Computed values

Q: What does DFT-r2SCAN give for tetragonal Mg5NiAg (space group P4/mmm)?
A: The CIELAB lightness L* is 88, the colour parameter a* is 0.00, the b* is -2 and the colour coordinate C* (CIELAB) is 2.